Calculated properties

CdSn5Te5S (Cm) by WC (remark: doubtful: it includes the strain energy of another functional's geometry) -> ΔE_mix vs. C2/m CdSn₅Te₆ and C2/m CdSn₅S₆ 28.77 meV/atom
monoclinic Sn₅CdTe₂S₄ (C2/m, #12) by DFT (PBEsol) (remark: doubtful: the cell and its end members may not have kept one structure) -> ΔE_mix vs. C2/m CdSn₅Te₆ and C2/m CdSn₅S₆ 35.32 meV/atom